Computed values

aqueous conversion of [WOF3(H2O)2] (distorted octahedral, doublet) to [WOF3(H2O)] (square pyramidal, doublet), balanced with H2O(l) / LC-ωPBE-D3(BJ)/SMD//B3LYP-D4 with no outer waters (remark: not checked against measurements) / change in standard Gibbs free energy at 25 °C 15.6 kJ/mol
amorphous In-Ga-Zn oxide (In:Ga:Zn = 1:2:1), Zn atom (bonded to 4 O; to 5 O without the defect; 2.42 Å from the defect) at an O vacancy holding two H (charge 0; as two H on metals; the missing O was bonded to 1 In, 2 Ga and 1 Zn; nearest metals Ga at 1.8 Å, Ga at 2.1 Å, In at 2.1 Å, Zn at 2.6 Å and Zn at 3.6 Å) / r2SCAN (remark: such values missed their lab check; a learned potential made the glass) / ⁶⁷Zn NQCC (C_Q) 25.2 MHz / η (EFG) 0.37
Al_ad on Al-terminated C2/m CuAl(110), ideal bulk cut, most stable termination, unit cell with β = 125° / RPBE + transition-state theory with r2SCAN vibrations (remark: the same calculation in r2SCAN missed its lab check on pure metals' adatoms; this ideal face wouldn't be stable in equilibrium; the path runs obliquely to this direction) / log10 of the defect diffusion coefficient in cm²/s at 300 °C perpendicular to [1-10] -5.8
gaseous SiH3(hmds), hmds: bis(trimethylsilyl)amido / PBE0-D3(BJ) / permanent dipole moment 0.98 D / energy of the highest-lying occupied molecular orbital -7.02 eV / computed HOMO–LUMO gap 6.71 eV / E_ZPVE 668.9 kJ/mol / S°(298 K) 557 J/(mol K) / harmonic wavenumber of the strongest infrared band 957 cm-1
second intermediate in the aqueous cleavage of the Si-N bond of Si(NHSiH3)2F-NHSiH3 (a cluster model of silicon nitride) by H2O2 (keeping its O-O bond), 3 further explicit waters, etchant at 1 mol/L, associative path; at this point: adduct / ωB97M-V/SMD//B3LYP-D4 / WBI(Si–N_leaving) 0.78 / IAO charge on the central Si atom 1.78 e / q_IAO(leaving N) -1.17 e / Si-O WBO (newly formed bond) 0.53
dipolar dissociation (DD) channel e⁻ + TaO2F → F⁻ + [TaO2]⁺ + e⁻ (gas phase) / B2GP-PLYP-D3(BJ)//ωB97X-D3(BJ) (remark: not checked against measurements) / minimum energy thermochemically required for the reaction at 0 K 11.12 eV
adsorbed CHCHCHC on Al-terminated θ-CuAl2(001) / rev-vdW-DF2 (remark: this method missed its lab check) / ΔE_form (ref. CH4(g) and H2(g)) 4.71 eV
cubic ZrN (Fm-3m), Mn impurity, element-rich limits at μi = μi(pure element) or where a vacancy formation energy reaches zero, other compounds neglected / RPBE on r2SCAN geometries (remark: not checked against measurements) / Zr-rich equilibrium activation enthalpy of interstitial diffusion, with its most stable site as the zero of energy 4.50 eV / N-rich equilibrium activation enthalpy of interstitial diffusion, with its most stable site as the zero of energy 6.47 eV
the product complex of the gas-phase protolysis MoCp(CO)2(NO) + HI → MoI(CO)2(NO) + CpH, singlet / PW6B95-D3(BJ)//ωB97X-D3(BJ) (remark: not checked against measurements) / enthalpy relative to the separated reactants at 298 K 17.3 kJ/mol
polar orthorhombic (Pca21) ZrO2 with Ti on 6.25% of the cation sites, (001) film at -1% biaxial strain, one quasi-random Zr30Ti2O64 cell, uniform polarization reversal through the tetragonal structure / PBEsol (remark: the same calculation in r2SCAN+rVV10 missed its lab check; real films switch at far lower fields) / intrinsic coercive field for forward switching, from the steepest slope of the energy path 8.9 MV/cm / theoretical intrinsic coercivity from the steepest slope of the polarization-reversal path, backward 10.6 MV/cm
Cl transfer from adsorbed MoOCl3 to the Mo/Si-terminated tetragonal MoSi2(110) surface to give MoOCl2* and Cl* / harmonic transition-state theory on rev-vdW-DF2 (remark: this method missed its lab check on barriers) / lg(k_fwd/s⁻¹) at 200 °C 9.0 / lg(k_fwd/s⁻¹) at 300 °C 9.7 / lg(k_fwd/s⁻¹) at 400 °C 10.2 / log10 of the reverse rate constant in s⁻¹ at 300 °C, per site at unit coverages 10.6 / log10 of the reaction probability per gas-surface collision at 300 °C 0.0
monoclinic HfO2 (P2_1/c), interstitial Cr atom, at the global minimum of its migration energy profile / PBEsol (remark: a rival form or path lies close; the supercell may bias an open shell's anisotropy; not checked against measurements) / lowest eigenvalue of the elastic dipole tensor in charge state +3, with the Fermi level at the VBM (positive for lattice expansion) -4.6 eV / intermediate principal value of the elastic dipole tensor (positive = expansive) for charge state +3, Fermi level at the VBM 9.8 eV / maximum eigenvalue of the elastic dipole tensor Pij for q = +3 and EF = E_VBM (positive = expansive) 19.3 eV